- HfO$_2$ [Pca2$_1$, no. 29], complex formed by Y incorporated on the Hf sublattice and a vacancy on the O sublattice, charge 0, spin 1/2, on the O site with 3 Hf at a mean 2.10 Å, about C1 symmetry, nucleus: Hf with 6 O at 2.02 to 2.22 Å, 3.57 Å from the atom with the most spin: HSE06 hybrid DFT (remark: hardly checked against measurements for such a metal; the electron may be partly the host's own; the orbital term is left out, and may be large; the isotropic part lacks core polarization) isotropic ¹⁷⁷Hf hyperfine coupling a 68.4 MHz, axial ¹⁷⁷Hf hyperfine coupling b (A∥ = a + 2b) 9.07 MHz
- ZnInGaO4 [R3m], Br on O's site, ordered model, (1 Ga + 3 Zn)-coordinated O site, charge +1, no free-carrier scattering, averaged over directions: r2SCAN + T-matrix and Boltzmann transport (remark: this method missed its lab check on dopants that give free carriers; the defect's scattering is probably a little low; the real, disordered material conducts heat much less well) lattice thermal conductivity at 300 K (1e17 defects/cm³) 24.0 W/(m K), lattice thermal conductivity at 300 K (1e18 defects/cm³) 23.8 W/(m K), lattice thermal conductivity at 300 K (1e19 defects/cm³) 22.8 W/(m K), lattice thermal conductivity at 300 K (1e20 defects/cm³) 18.4 W/(m K), lattice thermal conductivity at 300 K (1e21 defects/cm³) 11.3 W/(m K)
- reaction 10/3 ZrAl3(s) + ZrF4(g) → 13/3 ZrAl2(s) + 4/3 AlF3(s): optB88-vdW//rev-vdW-DF2 (remark: this method missed its lab check, putting depositions too far uphill) electronic reaction energy -3.13 eV, reaction free energy with each gas at 1 bar (200 °C) -1.89 eV, reaction free energy with each gas at 1 bar (300 °C) -1.65 eV, reaction free energy with each gas at 1 bar (400 °C) -1.41 eV
- amorphous HfSiO4, reaction Hf-O + H2S → Hf-SH + H-O of one molecule with one Hf-O bond, at one 1.97 Å bond picked for a low product, with the attacked Hf bonded to 6 O, and the leaving O to 2 Hf at an angle of 107° to the bond: r2SCAN+rVV10 (remark: not checked against measurements; a learned potential made the glass; other bonds change too; the search is unsure in glasses with a metal) energy of the molecule beside the bond before it reacts (relative to the free gas and the empty glass) -1.07 eV
- hydroxyl-covered (0001) face of alpha-Al$_2$O$_3$ bearing 15.3 bridged OH groups per square nanometre, O atom (in Cl2OV; bonded to V; accepting an H bond from O) of the adsorbed product of the step O-H* + VOCl3 → O-VOCl2* + HCl, adsorbed at a surface density of 0.73 × 10¹⁴ per cm²: r2SCAN on r2SCAN+rVV10 geometries (remark: the product may have lower forms; less sure, as electrons probably drifted into a level that the hole pulls down) Bader charge of O (with the core hole, counting its charge) -0.50 e, adsorbate's gain of Bader electrons with the core hole (which overstates the charge transfer) 0.39
- In-Zn-O in the amorphous phase (In:Zn at. ratio 1:3), O atom (bonded to 4 Zn at 1.89 to 2.21 Å), melt-quench model no. 6, without defects: r2SCAN meta-GGA (remark: such values missed their lab check; a learned potential made the glass) quadrupole coupling C_Q of ¹⁷O 3.10 MHz, field-gradient asymmetry η 0.54
- zinc-blende AlAs [F-43m, no. 216], complex formed by a vacancy on the As sublattice and a H interstitial defect, charge -1, Cs symmetry, local vibrational mode: the 2nd highest of 5, a bend or wag of H across its bonds to Al and Al: r2SCAN meta-GGA harmonic wavenumber 537 cm-1, harmonic wavenumber (64-site cell, one k-point) 521 cm-1
- Ga-Zn-O in the amorphous phase (Ga:Zn at. ratio 2:1), hydroxyl's O at interstitial H (charge +1): LAK on r2SCAN geometries (remark: such values missed their lab check; a learned potential made the glass; some sites include a lasting rearrangement of the glass) size of the quadrupole coupling C_Q of ¹⁷O (mean over the 8 sites where it's bonded to 1 Ga and 2 Zn) 5.41 MHz
- pristine (001) facet of C54-type TiSi$_2$, surface Ti atom (bonded to 8 Si, and to O and C of the adsorbate; level with the adsorbate-free surface's top heavy atom) beside intact adsorbed Mo(CO)6, adsorbed at a surface density of 0.64 × 10¹⁴ per cm²: r2SCAN ΔSCF on r2SCAN+rVV10 geometries (remark: its lab check passed, but had no case like this; the thin slab distorts; the surface is metastable, as it has a lower form; its calibration, in a metal, may not carry over; at best metastable, as a reacted form is lower) core-level Ti 2p3/2 binding energy (from the Fermi level, calibrated to one measured line) 453.92 eV
- reaction dmap* → CH3CHCH2N(CH3)CH3* + O* on Al-terminated Ni2Al3(10-11), dmap: 1-dimethylamino-2-propoxide: rev-vdW-DF2 (remark: not checked against measurements) reaction energy (each species adsorbed separately) -1.60 eV
- the reaction Ir(EtCp)(chd)* → Ir(chd)* + (EtCp)* on Ir(211) precovered with 1.6 (EtCp) per nm², 1.82 nm² cell, chd: 1,3-cyclohexadiene: harmonic transition-state theory on optB88-vdW//rev-vdW-DF2 (remark: the same calculation in rev-vdW-DF2 missed its lab check on clean surfaces' barriers; an adsorbate's ring lies on the surface, and has nearly left its metal; the barrier may be far too high, as the path may not begin at the reactant's lowest pose; may be too fast, as any rise to the separated fragments isn't counted) log10 of the forward rate constant in s⁻¹ (200 °C) 3.6, log10 of the forward rate constant in s⁻¹ (300 °C) 5.4, log10 of the forward rate constant in s⁻¹ (400 °C) 6.6
- hydroxylated (010) surface of β-Ga$_2$O$_3$ with OH densities of 5.8 nm⁻² (terminal) and 5.8 nm⁻² (bridging), O atom (in C9H21O3Ti; bonded to C and Ti; accepting an H bond from O; one of 3 alike) of the adsorbed product of the step O-H* + Ti(OiPr)4 → O-Ti(OiPr)3* + iPrOH, adsorbed at a surface density of 0.73 × 10¹⁴ per cm²: r2SCAN ΔSCF on r2SCAN+rVV10 geometries (remark: its lab check passed, but had no case like this; the product may have lower forms) core-level O 1s binding energy (from the vacuum level of the adsorbate-free surface, calibrated to one measured line) 536.40 eV, core-level O 1s binding-energy shift (relative to the substrate's own line) 0.67 eV, initial-state part of the O 1s shift (relative to the substrate's own line) 0.65 eV, final-state (screening) part of the O 1s shift (relative to the substrate's own line) 0.02 eV
- the reaction CHCHC* → CHC* + CH* on Si-terminated Mo5Si3(110): rev-vdW-DF2 C-C distance in the transition state (breaking bond) 1.91 Å, magnitude of the transition state's imaginary frequency (rigid slab) 441 cm-1, net Bader charge on the adsorbate in the transition state -2.61 e, zero-point correction to the forward barrier -0.09 eV
- a shorted capacitor of polar (Pca21) ZrO2 (001) between W(110) electrodes, 8 cation planes thick, bcc W strained to fit the film, abrupt single-domain model, polarization counted from cubic fluorite, with 1/2 N added for each outermost cation at its top interface, polarized toward the top interface, at the interface that the polarization points away from: r2SCAN+rVV10 (remark: not checked against measurements) distance from the film's outermost cations to the electrode's first plane 2.78 Å, buckling of the electrode's first plane 0.26 Å, Bader charge of the nearer half of the electrode 3.07 e/nm², mean Bader charge of the film's outermost O -1.26 e, greatest height of the film's O beyond its outermost cations 1.39 Å
- Si$_{30}$B$_8$O$_{72}$ model of borosilicate glass with four B for every 15 Si, reaction B-O + HCl → B-Cl + H-O of one molecule with one B-O bond, lowest located in a site search for this bond type: rev-vdW-DF2 on r2SCAN+rVV10 geometries (remark: the same calculation in r2SCAN+rVV10 missed its lab check on reaction energies; the glass is a bond-switching model) reaction energy (from the free gas and the empty glass, negative if favourable) -0.43 eV
- wurtzite AlN [P63mc], Y on Al's site next to interstitial H, charge 0, spin 1/2, about Cs symmetry, nucleus: Al with 4 N at 1.87 to 1.89 Å, 4.08 Å from the atom with the most spin: r2SCAN on HSE06 geometries (remark: this charge is never the stable one) quadrupole coupling eQVzz/h of ²⁷Al -1.76 MHz, net spin on the atom (in its Voronoi cell) 0.006 electrons
- α-cristobalite SiO$_2$(101) surface with 4.9 single silanol groups per nm², band of the O-H stretch of hydrogen-bonded OH bonded to Si (one mode per cell) at the reacting site after the step O-H* + HfCp2Cl2 → O-Hf(C5H5)2Cl* + HCl, in-plane cell area of 1.6 nm²: r2SCAN+rVV10 (remark: such values missed their lab check in r2SCAN+rVV10; the product may have lower forms; rough for a hydrogen-bonded group) anharmonic wavenumber (Morse estimate) 3330 cm-1
- 3C-SiC [F-43m], B on C's site next to B on Si's site, 3C polytype, charge +1, spin 1/2, about Cs symmetry, nucleus: B with 3 Si at 1.93 to 1.99 Å, part of the defect and with the most spin: HSE06 hybrid DFT (remark: probably depends on the cell's size) quadrupole coupling eQVzz/h of ¹¹B 5.11 MHz, field-gradient asymmetry η 0.59, net spin on the atom (in its Voronoi cell) 0.276 electrons, net s spin on the atom (in its PAW sphere) 0.007 electrons, net p spin on the atom (in its PAW sphere) 0.167 electrons
- pristine Si(100) in the p(2×2) asymmetric-dimer structure, one impact of a neutral 50 eV Ne atom, normal incidence, impact line 1.79 Å from a top Si atom and 0.84 Å from another Si atom 1.4 Å below the top, slab at 0 K, at peak force on the projectile: r2SCAN molecular dynamics (remark: one trajectory, not a mean) force on the projectile 43.1 eV/Å, distance from the projectile to the nearest Si atom 1.22 Å, depth of the projectile (below the host's highest atom, negative above it) 0.84 Å, kinetic energy of the projectile 32.39 eV
- gas-phase abstraction Ti(CH3)2Cp2 + O → Ti(CH2)(CH3)Cp2 + OH: transition-state theory with Eckart tunneling on PBE0-D3(BJ)//ωB97X-D3(BJ) (remark: not checked against measurements) log10 of the rate constant in cm³ molecule⁻¹ s⁻¹ (100 °C, high-pressure limit) -9.5, log10 of the rate constant in cm³ molecule⁻¹ s⁻¹ (200 °C, high-pressure limit) -9.8, log10 of the rate constant in cm³ molecule⁻¹ s⁻¹ (300 °C, high-pressure limit) -10.2, log10 of the rate constant in cm³ molecule⁻¹ s⁻¹ (400 °C, high-pressure limit) -10.4
- cubic Sc$_2$O$_3$, N incorporated on the O sublattice, spin magnetic moments of 1 and 2 μB in charge states +4 and +3, respectively, metastable in charge state +4: HSE06 hybrid DFT (remark: may be a broken-symmetry spin state; one charge is never the lowest (negative U); an unsure charge correction; one charge would lose its carrier to a band; the host itself traps this carrier about as well) transition level above valence band (+4/+3) -0.04 eV, transition level below conduction band (+4/+3) 5.75 eV
- AuAl$_2$ [Fm-3m, no. 225], Li incorporated on the Au sublattice, rich limits from the elemental reference phases or the onset of spontaneous vacancy formation, neglecting secondary compound phases: PBEsol on r2SCAN geometries (remark: not checked against measurements) solution energy (Au-rich, Li from bulk Li) 2.37 eV, solution energy (Al-rich, Li from bulk Li) 1.01 eV
- GaN (P63mc) with Ti on 6.25% of the Ga sites (2.7×10²¹ cm⁻³), periodic array of neutral dopants, at the undoped r2SCAN lattice, site symmetry m, no spin-orbit coupling: HSE06 on r2SCAN geometries (remark: not checked against measurements; another form is close in energy, and other methods may prefer it) mean energy of the majority-spin Ti d level in the conduction band (above the valence band edge) 5.50 eV, bottom of the majority-spin Ti d level in the conduction band (above the valence band edge) 4.90 eV, top of the majority-spin Ti d level in the conduction band (above the valence band edge) 6.21 eV, filling of the majority-spin Ti d level in the conduction band 0.0 %, share on Ti of the majority-spin Ti d level in the conduction band 58 %
- amorphous In-Ga-Zn oxide (In:Ga:Zn = 2:1:1), H atom (neighbours Zn at 1.80 Å (which has 4 O), In at 1.98 Å (5 O), Zn at 2.07 Å (4 O), Zn at 2.17 Å (3 O); nearest O at 2.40 and 2.47 Å) at an O vacancy holding one H (charge -1; as H on metal; the missing O was bonded to 1 Ga and 2 Zn; nearest metals Zn at 1.6 Å, Ga at 1.6 Å, Zn at 2.6 Å, Zn at 2.7 Å and Zn at 3.4 Å): r2SCAN meta-GGA (remark: such values missed their lab check, which had only other elements; a learned potential made the glass; it may ionize in a larger cell; metals trap two of the electrons, and in HSE06 such forms are almost never as stable as charge +1) quadrupole coupling C_Q of ²H -0.025 MHz, field-gradient asymmetry η 0.13
- alpha-quartz GeO$_2$ [P3$_1$21, no. 152], complex formed by Al incorporated on the Ge sublattice and P incorporated on the Ge sublattice, charge 0, atom: O with 1 P at 1.50 Å and 1 Al at 1.81 Å, 1.5 Å from the defect: r2SCAN ΔSCF (remark: such values missed their lab check) core-level O 1s binding-energy shift (relative to the perfect crystal) 0.73 eV, initial-state part of the O 1s shift (relative to the perfect crystal) -0.04 eV, final-state (screening) part of the O 1s shift (relative to the perfect crystal) 0.77 eV
- hexagonal 2H-MoSe$_2$ (P63/mmc) with Mo sites 4.17% occupied by Ru (6.7×10²⁰ dopants/cm³), bulk vdW solid, neutral dopant array, undoped-host lattice parameters from r2SCAN+rVV10, site point group mm2, SOC off: TASK on r2SCAN+rVV10 geometries (remark: not checked against measurements; another form is close in energy, and other methods may prefer it) mean energy of the Ru d level in the conduction band (above the valence band edge) 1.78 eV, bottom of the Ru d level in the conduction band (above the valence band edge) 1.56 eV, top of the Ru d level in the conduction band (above the valence band edge) 2.09 eV, filling of the Ru d level in the conduction band 0.0 %, share on Ru of the Ru d level in the conduction band 33 %
- substitutional N on an O site near the amorphous Al$_2$O$_3$/amorphous InGaZnO$_4$ interface, layer: amorphous Al$_2$O$_3$, distance from interface 2: 2.6 Å, bonded atoms: 2 Al: HISS (remark: one site in one model; not converged with the cell's size; its depth differs with its charge; the same calculation in HSE06 missed its lab check) effective correlation energy U (charge +2) 0.86 eV, effective correlation energy U (charge +1) 0.47 eV
- first saddle point on the reaction path for Si–O bond rupture by HF in water-solvated SiF$_3$-OSi(OH)$_3$ (cluster model for SiO$_2$), 2 further explicit waters, etchant at 1 mol/L, associative path; at this point: Si-F forms and H transfer: B3LYP-D4/C-PCM Si-O distance (bond to the leaving group) 1.597 Å, magnitude of the imaginary frequency 211 cm-1, Si-F distance (forming bond) 2.269 Å, angle between the forming bond and the bond to the leaving group 84 degrees
- the reaction H2O* + F* → HF* + OH* on Al/Cu-terminated η2-CuAl(001) (axes b < c < a): rev-vdW-DF2 (remark: this method missed its lab check; a lower minimum lies just before the saddle) activation barrier from the separately adsorbed reactants 1.11 eV
- LaF3(0001), ligand transfer F* + BCl3 → Cl* + BFCl2, which hands Cl to a top La atom (originally bonded to 9 F; already with 2 Cl in place of as many F), 1.33 nm² cell: rev-vdW-DF2//r2SCAN+rVV10 (remark: r2SCAN+rVV10 missed its lab check on barriers; other bonds change too; the saddle may be that of another motion) activation barrier (from the adsorbed state) 0.26 eV, transition-state energy (relative to the separated reactants) -0.75 eV, reverse barrier (from the adsorbed products) 0.21 eV
- otherwise clean AlSb(110) surface, reaction C2H5* + H* → C2H6(g) (recombinative desorption) at two top atoms that face each other across a trough (Al-C2H5 and Sb-H), A = 1.61 nm² per surface cell: HSE06-D3(BJ)//r2SCAN+rVV10 (remark: r2SCAN+rVV10 missed its lab check on barriers) activation barrier 0.98 eV, reverse barrier (from the adsorbed products) 1.79 eV
- freestanding (-111)-oriented monoclinic Hf$_{0.5}$Zr$_{0.5}$O$_2$ (P21/c) thin film with a thickness of 6 cation layers, Hf and Zr in alternate planes, with 2 H2O taken up on each face, doped with 2 La for Hf and 1 O vacancy per 44 Å² cell, dopants in the second cation layer at the face with the higher vacuum level before doping: one-shot HSE06 on r2SCAN+rVV10 orbitals and geometries (remark: not checked against measurements; sensitive to the arrangement of H; the k-mesh can miss a band edge) ionisation energy (face with the higher vacuum level before doping) 7.23 eV, ionisation energy (face with the lower vacuum level before doping) 7.27 eV, electron affinity (face with the higher vacuum level before doping) 1.84 eV, electron affinity (face with the lower vacuum level before doping) 1.88 eV, calculated band gap (counting any surface states) 5.4 eV